Simulation summary

HSE06 run on SnPtS4, sheet, +0.5% biaxial strain in its plane finished: valence band maximum below the vacuum level = 6.85 eV
PBEsol run on CoPtRuMn (space group P4mm) (remark: not the ground state) finished: volume per atom = 12.8 Å³/atom
LDA run on AlN, pressurized to 12 GPa finished: conduction-band effective mass = 0.33 m_e
PET-OMat-S (machine-learned potential) run on RuNbO4 (space group Cmmm) finished: volume per atom = 11.5 Å³/atom